{"formula": "Hf3Ir2Mn", "sg": "#65", "xc": "r²SCAN", "worst-axis resistivity scaling figure of merit ρ_0 × λ [×10⁻¹⁶ Ω m²]": 31.4}